| crystal | system | method | remark | result |
|---|---|---|---|---|
| a-InGaO (In:Ga = 1:5) | O atom (bonded to 3 Ga; 2.58 Å from the defect) at an O vacancy with two H 3.9 and 4.1 Å away (charge 0; as two H on metals; the missing O was bonded to 3 Ga; the metals nearest to the vacant site are Ga at 2.1 Å, Ga at 2.1 Å, Ga at 2.8 Å, Ga at 2.9 Å and Ga at 2.9 Å) | LAK on r2SCAN geometries | such values missed their lab check; a learned potential made the glass; includes a lasting rearrangement of the glass | C_Q(¹⁷O) 4.88 MHz |
| amorphous Ga-Zn oxide (Ga:Zn = 1:2) | O atom (bonded to 1 Ga and 2 Zn; to 1 Ga and 3 Zn without the defect; 1.45 Å from the defect) at interstitial H (charge -1; as a hydroxyl; nearest metals Zn at 2.2 Å, Zn at 2.4 Å, Zn at 2.5 Å, Zn at 2.6 Å and Zn at 2.7 Å) | HSE06 on r2SCAN geometries | such values missed their lab check; a learned potential made the glass; metals trap two of the electrons, and in HSE06 such forms are almost never as stable as charge +1; includes a lasting rearrangement of the glass | C_Q(¹⁷O) -4.14 MHz |
| amorphous phase of In-Ga-Zn-O with 1:4:1 cation stoichiometry | O atom (bonded to 3 Ga and 1 Zn; 2.48 Å from the defect) at an O vacancy holding one H (charge +1; as H on metal; the missing O was bonded to 1 In, 1 Ga and 1 Zn; nearest metals Ga at 1.9 Å, In at 2.2 Å, Zn at 2.2 Å, Ga at 3.4 Å and Ga at 3.6 Å) | r2SCAN | such values missed their lab check; a learned potential made the glass | C_Q(¹⁷O) -2.09 MHz; quadrupolar asymmetry parameter ηQ 0.88 |
| amorphous phase of In-Ga-Zn-O with 3:2:1 cation stoichiometry | O atom (bonded to 2 In and 1 Ga at 1.85 to 2.28 Å), non-defective cell, melt-quench realization 6 | LAK on r2SCAN geometries | such values missed their lab check; a learned potential made the glass | C_Q(¹⁷O) 4.82 MHz |
| a-InZnO (In:Zn = 2:1) | O atom (of a hydroxyl; neighbours Zn at 2.05 Å (which has 5 O), In at 2.20 Å (6 O); H at 0.969 Å; 0.97 Å from the defect) at interstitial H (charge +1; as a hydroxyl; nearest metals Zn at 2.4 Å, In at 2.6 Å, In at 2.8 Å, In at 2.8 Å and In at 3.4 Å) | r2SCAN | such values missed their lab check; a learned potential made the glass; includes a lasting rearrangement of the glass | C_Q(¹⁷O) -6.67 MHz; quadrupolar asymmetry parameter ηQ 0.68 |
| a-InGaO (In:Ga = 1:1) | O atom (bonded to 1 In and 2 Ga; to 2 In and 1 Ga without the defect; 3.98 Å from the defect) at interstitial H (charge -1; as a hydroxyl; nearest metals Ga at 2.4 Å, In at 2.7 Å, In at 2.8 Å, Ga at 3.0 Å and Ga at 3.1 Å) | HSE06 on r2SCAN geometries | such values missed their lab check; a learned potential made the glass; it may ionize in a larger cell; metals trap two of the electrons, and in HSE06 such forms are almost never as stable as charge +1 | C_Q(¹⁷O) 4.72 MHz |
| a-GaZnO (Ga:Zn = 5:1) | O atom (bonded to 3 Ga; 3.33 Å from the defect) at interstitial H (charge -1; as a hydroxyl; nearest metals Ga at 2.4 Å, Ga at 2.5 Å, Ga at 2.5 Å, Ga at 2.6 Å and Zn at 2.6 Å) | LAK on r2SCAN geometries | such values missed their lab check; a learned potential made the glass; metals trap two of the electrons; includes a lasting rearrangement of the glass | C_Q(¹⁷O) 4.78 MHz |
| amorphous phase of In-Ga-Zn-O with 3:1:2 cation stoichiometry | O atom (bonded to 2 In and 2 Zn; 3.75 Å from the defect) at an O vacancy holding two H (charge 0; as two H on metals; the missing O was bonded to 4 In; nearest metals In at 2.1 Å, In at 2.2 Å, In at 2.5 Å, In at 2.5 Å and Ga at 3.6 Å) | HSE06 on r2SCAN geometries | such values missed their lab check; a learned potential made the glass | C_Q(¹⁷O) 2.80 MHz |
| a-InGaO (In:Ga = 1:2) | O atom (bonded to 3 Ga; 3.18 Å from the defect) at an O vacancy (charge 0; the missing O was bonded to 2 In and 1 Ga; nearest metals Ga at 1.4 Å, In at 2.1 Å, In at 2.5 Å, Ga at 2.9 Å and Ga at 3.3 Å) | HSE06 on r2SCAN geometries | such values missed their lab check; a learned potential made the glass | C_Q(¹⁷O) 6.01 MHz |
| amorphous phase of In-Ga-Zn-O with 1:3:2 cation stoichiometry | O atom (bonded to 1 In and 2 Ga; to 1 In, 2 Ga and 1 Zn without the defect; 2.57 Å from the defect) at an O vacancy (charge 0; the missing O was bonded to 2 Ga and 2 Zn; nearest metals Zn at 1.5 Å, Ga at 1.5 Å, Zn at 2.3 Å, Ga at 2.3 Å and Ga at 3.5 Å) | r2SCAN | such values missed their lab check; a learned potential made the glass; the sign means little, as η is near 1 | C_Q(¹⁷O) 4.40 MHz; quadrupolar asymmetry parameter ηQ 0.96 |
| amorphous In-Ga-Zn oxide (In:Ga:Zn = 5:1:6) | O atom (bonded to 1 In, 1 Ga and 2 Zn; 3.38 Å from the defect) at an O vacancy holding one H (charge -1; as H on metal; the missing O was bonded to 4 Zn; nearest metals Zn at 1.8 Å, Zn at 1.9 Å, Zn at 2.1 Å, Zn at 2.1 Å and Ga at 3.5 Å) | HSE06 on r2SCAN geometries | such values missed their lab check; a learned potential made the glass; it may ionize in a larger cell; metals trap two of the electrons, and in HSE06 such forms are almost never as stable as charge +1 | C_Q(¹⁷O) -1.49 MHz |
| amorphous phase of In-Ga-Zn-O with 2:1:2 cation stoichiometry | O atom (bonded to 2 In and 1 Ga at 1.91 to 2.15 Å), non-defective cell, melt-quench realization 6 | LAK on r2SCAN geometries | such values missed their lab check; a learned potential made the glass; the sign means little, as η is near 1 | C_Q(¹⁷O) -2.64 MHz |
| amorphous In-Ga-Zn oxide (In:Ga:Zn = 1:1:2) | O atom (bonded to 1 In, 1 Ga and 2 Zn at 1.87 to 2.30 Å), defect-free, quenched sample 7 | LAK on r2SCAN geometries | such values missed their lab check; a learned potential made the glass | C_Q(¹⁷O) -3.09 MHz |
| amorphous InGaZnO4 (cooled at 270 K/ps) | O atom (bonded to 2 In and 1 Zn; 2.28 Å from the defect) at an O vacancy with one H 4.6 Å away (charge +1; as H on metal; the missing O was bonded to 1 In and 3 Zn; the metals nearest to the vacant site are Zn at 1.9 Å, Zn at 2.3 Å, In at 2.6 Å, Zn at 2.9 Å and Ga at 3.2 Å) | r2SCAN | such values missed their lab check; a learned potential made the glass; includes a lasting rearrangement of the glass | C_Q(¹⁷O) 5.75 MHz; quadrupolar asymmetry parameter ηQ 0.37 |
| amorphous phase of In-Ga-Zn-O with 10:1:1 cation stoichiometry | O atom (bonded to 3 In and 1 Zn; 3.08 Å from the defect) at an O vacancy (charge 0; the missing O was bonded to 3 In; nearest metals In at 2.1 Å, In at 2.2 Å, In at 2.8 Å, In at 3.6 Å and In at 3.6 Å) | r2SCAN | such values missed their lab check; a learned potential made the glass; it may ionize in a larger cell; includes a lasting rearrangement of the glass | C_Q(¹⁷O) -2.66 MHz; quadrupolar asymmetry parameter ηQ 0.25 |
| Ga₂O₃ with an amorphous structure | O atom (bonded to 2 Ga; to 3 Ga without the defect; 2.95 Å from the defect) at an O vacancy holding two H (charge +2; as one H on metal and a hydroxyl; the missing O was bonded to 3 Ga; nearest metals Ga at 1.7 Å, Ga at 2.1 Å, Ga at 2.9 Å, Ga at 3.3 Å and Ga at 3.4 Å) | r2SCAN | such values missed their lab check; a learned potential made the glass | C_Q(¹⁷O) 5.53 MHz; quadrupolar asymmetry parameter ηQ 0.76 |
| a-InZnO (In:Zn = 1:2) | O atom (neighbours In at 2.08 Å (which has 5 O), In at 2.15 Å (6 O), In at 2.16 Å (6 O); 2.51 Å from the defect) at interstitial H (charge -1; as H on metal; nearest metals In at 1.9 Å, Zn at 2.0 Å, In at 2.2 Å, In at 3.2 Å and In at 3.2 Å) | LAK on r2SCAN geometries | such values missed their lab check; a learned potential made the glass; usually not the lowest form at this charge | C_Q(¹⁷O) 5.31 MHz; quadrupolar asymmetry parameter ηQ 0.45 |
| amorphous phase of In-Ga-Zn-O with 2:3:1 cation stoichiometry | O atom (bonded to 3 In; 2.57 Å from the defect) at an O vacancy (charge +2; the missing O was bonded to 1 In and 2 Ga; nearest metals Ga at 1.9 Å, In at 2.0 Å, Ga at 2.2 Å, In at 2.9 Å and Ga at 3.6 Å) | LAK on r2SCAN geometries | such values missed their lab check; a learned potential made the glass; includes a lasting rearrangement of the glass | C_Q(¹⁷O) 6.20 MHz |
| In₂O₃ with an amorphous structure | O atom (bonded to 3 In; 3.62 Å from the defect) at an O vacancy holding one H (charge +1; as H on metal; the missing O was bonded to 4 In; nearest metals In at 2.3 Å, In at 2.4 Å, In at 2.5 Å, In at 2.6 Å and In at 3.5 Å) | LAK on r2SCAN geometries | such values missed their lab check; a learned potential made the glass | C_Q(¹⁷O) 5.14 MHz |
| amorphous phase of In-Ga-Zn-O with 1:2:1 cation stoichiometry | O atom (bonded to 2 In and 2 Ga; 3.06 Å from the defect) at interstitial H (charge +1; as a hydroxyl; nearest metals Ga at 2.5 Å, Ga at 2.5 Å, Zn at 2.9 Å, In at 3.0 Å and In at 4.0 Å) | HSE06 on r2SCAN geometries | such values missed their lab check; a learned potential made the glass; includes a lasting rearrangement of the glass | C_Q(¹⁷O) -3.02 MHz |
| amorphous phase of In-Ga-Zn-O with 3:1:1 cation stoichiometry | O atom (bonded to 3 In and 1 Zn; 3.84 Å from the defect) at an O vacancy holding one H (charge +1; as H on metal; the missing O was bonded to 2 In and 2 Zn; nearest metals Zn at 1.9 Å, Zn at 1.9 Å, In at 2.1 Å, In at 2.5 Å and Zn at 3.7 Å) | LAK on r2SCAN geometries | such values missed their lab check; a learned potential made the glass | C_Q(¹⁷O) -1.37 MHz |
| amorphous phase of In-Ga-Zn-O with 2:1:1 cation stoichiometry | O atom (of a hydroxyl; neighbours Zn at 2.00 Å (which has 4 O), In at 2.26 Å (5 O), In at 2.40 Å (5 O); H at 0.983 Å; 0.98 Å from the defect) at interstitial H (charge +1; as a hydroxyl; nearest metals Zn at 2.6 Å, In at 2.7 Å, In at 3.0 Å, In at 3.0 Å and In at 3.0 Å) | LAK on r2SCAN geometries | such values missed their lab check; a learned potential made the glass; includes a lasting rearrangement of the glass | C_Q(¹⁷O) -5.58 MHz; quadrupolar asymmetry parameter ηQ 0.16 |
| amorphous Ga-Zn oxide (Ga:Zn = 1:5) | O atom (bonded to 4 Zn; 3.38 Å from the defect) at interstitial H (charge +1; as a hydroxyl; nearest metals Zn at 2.4 Å, Zn at 2.4 Å, Zn at 2.5 Å, Zn at 2.6 Å and Zn at 2.8 Å) | r2SCAN | such values missed their lab check; a learned potential made the glass; includes a lasting rearrangement of the glass; the sign means little, as η is near 1 | C_Q(¹⁷O) -1.14 MHz; quadrupolar asymmetry parameter ηQ 0.92 |
| amorphous In-Zn oxide (In:Zn = 1:5) | O atom (bonded to 2 In and 2 Zn; 2.98 Å from the defect) at an O vacancy holding two H (charge 0; as two H on metals; the missing O was bonded to 4 Zn; nearest metals Zn at 1.9 Å, Zn at 1.9 Å, Zn at 2.3 Å, Zn at 2.4 Å and Zn at 3.1 Å) | LAK on r2SCAN geometries | such values missed their lab check; a learned potential made the glass | C_Q(¹⁷O) 2.81 MHz |